Formula & Method & Remark & Gravimetric density [g/cm³] & Young's modulus E [GPa] & Average coordination number Z & Mean bond length ⟨d⟩ [Å] & Formation energy per atom [eV atom⁻¹] \\
\hline
amorphous Sb31As13Se56 & r²SCAN+rVV10 & a learned potential made the glass & 5.071 & 19.2 & 2.54 & 2.600 & -0.138 \\